{"compound": "UB9", "space_group": "R-3m", "method": "DFT (PBE)", "magnetic moment [μB per atom]": 0.0}